Simulation summary

Crystal	System	Theory	Field-gradient asymmetry (Vxx − Vyy)/Vzz at the Os nucleus
LiNbO3-type lithium osmate	element: Os	DFT (r2SCAN)	0.00